{"compound": "Na₂LiCoH₆", "space_group": "P3̄m1, no. 164", "system": "(112̄0)-oriented surface, 5.0 Å thick layer", "method": "HISS", "computed band gap [eV]": 4.81}